Computed values

1. AlSb (No. 63): HSE (remark: doubtful: it includes the strain energy of another functional's geometry) energy relative to the Cm structure -157.8 meV/atom